Simulation summary

We ran LDA on VTe2 (space group P-3m1) (+2.4% shear strain between [1-100] and [0001]) (remark: doubtful) and found that its min. optical phonon freq. at Γ (imag. as negative) is 109.8 cm⁻¹.
When cubic perovskite FeSrO3 (+1.5% uniaxial strain along [001]) is calculated with HSE06, the min. optical phonon freq. at Γ (imag. as negative) is 156.7 cm⁻¹.